Simulation summary

Sr3BeN2O (space group P4/mmm), (110) surface, 13.2 Å film / BEEF-vdW / electron affinity 2.3 eV
Sr$_3$Ga$_3$Ge$_2$TaO$_{14}$ (space group P321), neutral missing strontium atom (v$_\text{Sr}$), 46-atom supercell, referenced to the pure elements / GAM (remark: doubtful: it includes the strain energy of another functional's geometry) / formation energy 9.5 eV
Ga2Al2PAs3 (space group Fmm2), neutral As interstitial, 40-atom cell / PBEsol / calculated widest gap near the Fermi level 0.291 eV / calculated gap between filled and empty levels 0.000 eV
BaCo2N2 (space group I4/mcm), O substituting for N, 1 in 12 / r²SCAN / lattice constant a 6.038 Å / lattice constant c 8.982 Å / mean distance from the doped site to its 3 nearest neighbours 1.837 Å / change in volume per atom 0.038 %
CaRuIrSi2 (space group I-4m2) / rev-vdW-DF2 / density of states within about 0.2 eV of the Fermi level 0.480 states/eV per atom
V$_3$W$_6$Cr$_2$, (110)-oriented film, thickness t ≈ 8 Å (ordered-cell indices), Mo substitution at the outermost Cr sites / HISS / density of states within about 0.2 eV of the Fermi level 0.533 states/eV per atom
Cs$_2$AgBiI$_5$Br (space group I4mm) / MS2 (remark: doubtful: it includes the strain energy of another functional's geometry) / formation energy -1.0 eV/atom
SnSiO$_4$ (space group C222$_1$) / MACE-MPA-0 (machine-learned potential) / formation energy -2.2 eV/atom